{"formula": "La4Cu3Ag", "sg": "Pmm2", "xc": "r2SCAN", "minimum Cu–Cu interatomic distance [angstrom]": 2.69, "nearest-neighbour Cu–Ag distance [angstrom]": 2.77, "nearest-neighbour La–Cu distance [angstrom]": 2.94}
{"formula": "trigonal ScWMoO6", "sg": "P-31c, no. 163", "xc": "r²SCAN+U", "effective mass of conduction electrons within the a–b plane [mₑ]": 1.4, "m_e* along c [mₑ]": 1.5}
{"formula": "rhombohedral Ba2Zn15In2", "sg": "R-3m, no. 166", "xc": "r2SCAN", "optical absorption per unit volume of a small spherical particle in water between 400 and 700 nm [μm²/μm³]": 8.1, "optical absorption per unit volume of a small spherical particle in water between 700 and 1350 nm [μm²/μm³]": 2.5}
{"formula": "triclinic C24H16N2", "sg": "P-1, no. 2", "xc": "r²SCAN+rVV10", "nearest-neighbour C–H distance [angstrom]": 1.08, "nearest-neighbour C–N distance [angstrom]": 1.16, "minimum C–C interatomic distance [angstrom]": 1.36}
{"formula": "EuPdGe", "sg": "P21/c", "xc": "r2SCAN", "Eu 5d orbital occupancy per atom": 1.5, "occupied Eu 5d band center relative to the Fermi level [eV]": -3.07, "Eu 4f orbital occupancy per atom": 6.8, "occupied Eu 4f band center relative to the Fermi level [eV]": -0.38, "Pd 4d orbital occupancy per atom": 9.2, "occupied Pd 4d band center relative to the Fermi level [eV]": -3.53}
{"formula": "monoclinic KAgScCl5", "sg": "C2/c, no. 15", "xc": "r²SCAN+rVV10", "average Bader charge of K [e]": 0.88, "average Bader charge of Ag [e]": 0.61, "average Bader charge of Sc [e]": 2.02, "average Bader charge of Cl [e]": -0.70}
{"formula": "triclinic C9H7ClN2", "sg": "P-1, no. 2", "xc": "r²SCAN+rVV10", "computed band gap [eV]": 2.96}
{"formula": "tetragonal BaLa2MnSe5", "sg": "I4/mcm, no. 140", "xc": "r²SCAN+rVV10", "La NQCC (absolute value) [MHz]": 18.0, "highest La NQR frequency [MHz]": 3.82, "Mn-site V_zz [×10²¹ V/m²]": -2.85, "electric field gradient asymmetry η at the manganese nucleus": 0.00, "Mn NQCC (absolute value) [MHz]": 22.7, "highest Mn NQR frequency [MHz]": 6.82}